DFT results

## HfNb2Mo in Immm
DFT (r2SCAN) results
elastic shear modulus: 56 GPa
modulus of elasticity in tension: 152 GPa

## Ti4MoC5 in R-3m
DFT (r2SCAN) results
elastic shear modulus: 207 GPa
modulus of elasticity in tension: 499 GPa

## half-Heusler MgCuSb
DFT (r2SCAN) results
elastic shear modulus: 44 GPa
modulus of elasticity in tension: 110 GPa

## scheelite-type sodium yttrium molybdate in I-4
DFT (r2SCAN) results
elastic shear modulus: 40 GPa
modulus of elasticity in tension: 104 GPa

## Ni4Sb in I4/m
DFT (r2SCAN) results
elastic shear modulus: 59 GPa
modulus of elasticity in tension: 162 GPa

## Na2PdH4 in I4/mmm
DFT (r2SCAN) results
elastic shear modulus: 13 GPa
modulus of elasticity in tension: 32 GPa

## Fe3Co7 in P4/mmm
DFT (r2SCAN) results
elastic shear modulus: 114 GPa
modulus of elasticity in tension: 288 GPa

## Sr3SiS4 in Pmmm
DFT (r2SCAN) results
elastic shear modulus: 33 GPa
modulus of elasticity in tension: 84 GPa

## Na2Cu5Si4O14 in P-1
r2SCAN+U+rVV10 results
elastic shear modulus: 47 GPa
modulus of elasticity in tension: 119 GPa

## K2Cu(SO4)2·6H2O in P21/c
r2SCAN+U+rVV10 results
elastic shear modulus: 12 GPa
modulus of elasticity in tension: 32 GPa

## Ag3Au3In in P63/m
DFT (r2SCAN) results
elastic shear modulus: 27 GPa
modulus of elasticity in tension: 76.4 GPa

## IrGe in Pnma
DFT (r2SCAN) results
elastic shear modulus: 70 GPa
modulus of elasticity in tension: 186 GPa

## Ag2MgGeO4 in Pc
DFT (r2SCAN) results
elastic shear modulus: 19 GPa
modulus of elasticity in tension: 53 GPa

## Ti3SnO8 in P2
DFT (r2SCAN) results
elastic shear modulus: 92 GPa
modulus of elasticity in tension: 242 GPa

## α-aluminium fluoride in R-3c
DFT (r2SCAN) results
elastic shear modulus: 70 GPa
modulus of elasticity in tension: 140 GPa

## Sc4AsS3 in I4/mmm
DFT (r2SCAN) results
elastic shear modulus: 61.4 GPa
modulus of elasticity in tension: 153 GPa

## Pb3SnTe4 in P4/mmm
r2SCAN+rVV10 results
elastic shear modulus: 28 GPa
modulus of elasticity in tension: 70 GPa

## FeCoB2 in Pmc21
DFT (r2SCAN) results
elastic shear modulus: 155 GPa
modulus of elasticity in tension: 392 GPa

## Ti2VO4 in Fdd2
r2SCAN+U results
elastic shear modulus: 86 GPa
modulus of elasticity in tension: 221 GPa

## Ti3AlB4 in Pmmm
DFT (r2SCAN) results
elastic shear modulus: 185.6 GPa
modulus of elasticity in tension: 426 GPa

## Sc2MgH2 in I4/mmm
DFT (r2SCAN) results
elastic shear modulus: 47 GPa
modulus of elasticity in tension: 114 GPa

## barium arsenate in R-3m
r2SCAN+rVV10 results
elastic shear modulus: 40 GPa
modulus of elasticity in tension: 103 GPa

## rhombohedral Ir3Te8
r2SCAN+rVV10 results
elastic shear modulus: 58.8 GPa
modulus of elasticity in tension: 142 GPa

## Ag2AlBS4 in I-4
DFT (r2SCAN) results
elastic shear modulus: 23 GPa
modulus of elasticity in tension: 64 GPa